First-principles data

When Ti(NH2)Br3/TiN(100) with mixed N/Ti termination is calculated with rev-vdW-DF2, the sum of net atomic Bader charges over the adsorbate is -0.74 e, the ΔΦ_ads at an area of 1.07 nm² per adsorbate is 0.91 eV and the ω_max of the adsorbate (harmonic) is 3447 cm⁻¹.
When the Ge-Si pair (Ge_Al–Si_Al) in 2H-aluminum nitride (charge 0, Cs symmetry, atom: the defect's Si, with 4 N as neighbours) is calculated with r2SCAN, the largest eigenvalue of the on-site force-constant matrix (all other atoms held fixed) is 38.4 eV/Å², the second-largest eigenvalue of the single-atom Hessian (all other atoms frozen) is 29.5 eV/Å² and the on-site force constant along the softest direction (all other atoms fixed) is 28.8 eV/Å².